We ran PET-MAD-S 1.6 (machine-learned potential) on a neutral Zn-on-Zr antisite in ZrZn3 in P63/mmc (24-atom cell, Zn-rich) and found that its defect formation enthalpy ΔHf is 0.62 eV.
When a neutral Au-on-Mg antisite in Mg2Y3Au3Zn in Cm (27-atom cell, from the pure elements) is calculated with r2SCAN, the defect formation enthalpy ΔHf is -0.46 eV.
When a neutral hydrogen interstitial defect in ordered Ga0.5Al0.5P0.25As0.75 in Pmm2 (supercell size: 32 atoms, reference: pure elements) is calculated with r2SCAN, the defect formation enthalpy ΔHf is 2.04 eV.
We ran PBEsol on a neutral Mg-on-In antisite in Mg3La3AuIn2 in P31m (27-atom cell, from the pure elements) and found that its defect formation enthalpy ΔHf is 1.34 eV.